DFT results

1. baddeleyite-type hafnium oxide, Nb_Hf–Sc_Hf complex, charge -1, spin 1/2, about C1 symmetry, nucleus: O with 3 Hf at 2.15 to 2.26 Å and 1 Nb at 2.17 Å, 2.17 Å from the atom with the most spin: HSE06 isotropic ¹⁷O HFCC 1.56 MHz, ¹⁷O anisotropic hfi parameter (A∥ − a)/2 -3.86 MHz, ¹⁷O CQ -1.11 MHz, EFG asymmetry parameter η 0.20, net spin within the atom's Voronoi cell 0.035 electrons, site-projected net spin of p character (PAW sphere) 0.008 electrons
2. HfZrO4 (Pc), F on O's site next to N on O's site, polar orthorhombic phase, Hf and Zr in alternate (001) planes, charge +1, spin 1/2, on the O site with 1 Hf and 2 Zr at a mean 2.11 Å and the O site with 2 Hf and 1 Zr at a mean 2.11 Å, about C1 symmetry, nucleus: O with 2 Zr at 2.03 to 2.14 Å and 1 Hf at 2.14 Å, 2.82 Å from the atom with the most spin: PBEsol on HSE06 geometries (remark: this charge is never the stable one) isotropic ¹⁷O HFCC -8.43 MHz, ¹⁷O anisotropic hfi parameter (A∥ − a)/2 -4.72 MHz, ¹⁷O CQ 1.56 MHz, net spin within the atom's Voronoi cell 0.029 electrons
3. monoclinic ZrO2 (P21/c), Hf on Zr's site next to N on O's site, charge 0, spin 1/2, on the O site with 3 Zr at a mean 2.09 Å, about C1 symmetry, nucleus: O with 1 Hf at 2.04 Å and 2 Zr at 2.08 to 2.16 Å, 2.82 Å from the atom with the most spin: HSE06 (remark: this charge is never the stable one) isotropic ¹⁷O HFCC -8.62 MHz, ¹⁷O anisotropic hfi parameter (A∥ − a)/2 -4.97 MHz, ¹⁷O CQ -0.77 MHz, EFG asymmetry parameter η 0.33, net spin within the atom's Voronoi cell 0.029 electrons, s-projected spin magnetization within the atom's PAW sphere 0.001 electrons
4. alpha-alumina (R3̄c), F_O–Mg_Al complex, charge +1, spin 1/2, about C1 symmetry, nucleus: O with 4 Al at 1.86 to 2.01 Å, 2.62 Å from the atom with the most spin: PBEsol on HSE06 geometries (remark: HSE06, which gave the structure, may spread the hole too far) isotropic ¹⁷O HFCC -0.51 MHz, ¹⁷O anisotropic hfi parameter (A∥ − a)/2 -6.58 MHz, ¹⁷O CQ 2.05 MHz, net spin within the atom's Voronoi cell 0.039 electrons
5. zircon-type hafnium silicate, P_Si–Ti_Hf complex, charge -3, spin 1, about C1 symmetry, nucleus: O with 1 Si at 1.61 Å, 1 Hf at 2.06 Å and 1 Ti at 2.24 Å, 2.24 Å from the atom with the most spin: DD-PBE0 on HSE06 geometries isotropic ¹⁷O HFCC -3.09 MHz, ¹⁷O anisotropic hfi parameter (A∥ − a)/2 -0.84 MHz, ¹⁷O CQ -3.54 MHz, net spin within the atom's Voronoi cell 0.023 electrons
6. B1 magnesium oxide, point defect Au_Mg, charge 0, spin 1/2, about D4h symmetry, nucleus: O with 5 Mg at 1.93 to 2.10 Å and 1 Au at 2.36 Å, 2.36 Å from the atom with the most spin, mean of 2 alike: DD-PBE0 on HSE06 geometries isotropic ¹⁷O HFCC 11.6 MHz, ¹⁷O anisotropic hfi parameter (A∥ − a)/2 1.32 MHz, ¹⁷O CQ 0.14 MHz, net spin within the atom's Voronoi cell -0.014 electrons
7. β-gallium oxide (C2/m), Be_Ga–Hf_Ga complex, charge +1, spin 1/2, on the Ga site with 4 O at a mean 1.84 Å and the Ga site with 6 O at a mean 2.00 Å, about C1 symmetry, nucleus: O with 1 Be at 1.87 Å and 2 Ga at 2.11 Å, with the most spin: DD-PBE0 on HSE06 geometries isotropic ¹⁷O HFCC -54.0 MHz, ¹⁷O anisotropic hfi parameter (A∥ − a)/2 -134 MHz, ¹⁷O CQ -14.4 MHz, net spin within the atom's Voronoi cell 0.921 electrons
8. α-quartz SiO2 (P3221), Ga on Si's site next to interstitial Cu, charge +1, spin 1/2, about C1 symmetry, nucleus: O with 2 Si at 1.63 to 1.66 Å and 1 Cu at 2.37 Å, 2.37 Å from the atom with the most spin: DD-PBE0 on HSE06 geometries isotropic ¹⁷O HFCC -10.2 MHz, ¹⁷O anisotropic hfi parameter (A∥ − a)/2 -3.10 MHz, ¹⁷O CQ -5.00 MHz, net spin within the atom's Voronoi cell 0.013 electrons
9. zircon (ZrSiO₄), La_Zr–Va_O complex, charge +2, spin 1/2, about C1 symmetry, nucleus: O with 1 Si at 1.65 Å and 2 Zr at 2.12 to 2.88 Å, with the most spin: HSE06 (remark: the defect's images may have set the spin's place) isotropic ¹⁷O HFCC -55.3 MHz, ¹⁷O anisotropic hfi parameter (A∥ − a)/2 -94.2 MHz, ¹⁷O CQ -9.73 MHz, EFG asymmetry parameter η 0.75, net spin within the atom's Voronoi cell 0.581 electrons, s-projected spin magnetization within the atom's PAW sphere 0.011 electrons
10. cubic yttrium oxide (Ia3̄), Al_Y–Hᵢ complex, charge 0, spin 1/2, on the Y site with 6 O at a mean 2.28 Å, about C1 symmetry, nucleus: O with 4 Y at 2.27 to 2.28 Å and 1 H at 2.59 Å, 2.59 Å from the atom with the most spin: DD-PBE0 on HSE06 geometries (remark: this charge is never the stable one) isotropic ¹⁷O HFCC -12.5 MHz, ¹⁷O anisotropic hfi parameter (A∥ − a)/2 -6.41 MHz, ¹⁷O CQ -0.91 MHz, net spin within the atom's Voronoi cell 0.036 electrons
11. rutile germanium dioxide (P4₂/mnm), point defect Mn_Ge, charge -1, spin 2, about D2h symmetry, nucleus: O with 2 Ge at 1.81 Å and 1 Mn at 2.04 Å, 2.04 Å from the atom with the most spin, mean of 2 alike: DD-PBE0 on HSE06 geometries isotropic ¹⁷O HFCC -22.0 MHz, ¹⁷O anisotropic hfi parameter (A∥ − a)/2 -2.05 MHz, ¹⁷O CQ 6.69 MHz, net spin within the atom's Voronoi cell 0.065 electrons
12. tetragonal strontium titanate, point defect Co_Ti, charge -1, spin 2, about C1 symmetry, nucleus: O with 1 Ti at 1.87 Å, 1 Co at 2.02 Å and 2 Sr at 2.66 to 2.67 Å, 2.02 Å from the atom with the most spin: PBEsol on HSE06 geometries (remark: the ground state is unsure; some of the distortion may be the host's own) isotropic ¹⁷O HFCC -14.0 MHz, ¹⁷O anisotropic hfi parameter (A∥ − a)/2 -2.25 MHz, ¹⁷O CQ -1.27 MHz, net spin within the atom's Voronoi cell 0.132 electrons
13. hexagonal La2O3 (P-3m1), Si on La's site next to a vacancy of La, charge -1, spin 1/2, about C1 symmetry, nucleus: O with 1 O at 2.40 Å and 4 La at 2.40 to 2.51 Å, 2.4 Å from the atom with the most spin: HSE06 (remark: this charge is never the stable one) isotropic ¹⁷O HFCC -43.7 MHz, ¹⁷O anisotropic hfi parameter (A∥ − a)/2 -39.9 MHz, ¹⁷O CQ -4.08 MHz, EFG asymmetry parameter η 0.08, net spin within the atom's Voronoi cell 0.243 electrons, s-projected spin magnetization within the atom's PAW sphere 0.007 electrons
14. rutile titanium dioxide, point defect Ir_Ti, charge +2, spin 3/2, about D2h symmetry, nucleus: O with 1 Ir at 1.90 Å and 2 Ti at 2.06 Å, 1.9 Å from the atom with the most spin, mean of 4 alike: r2SCAN on HSE06 geometries (remark: in a test radical the isotropic part was over 25% off the all-electron value) isotropic ¹⁷O HFCC -10.5 MHz, ¹⁷O anisotropic hfi parameter (A∥ − a)/2 7.13 MHz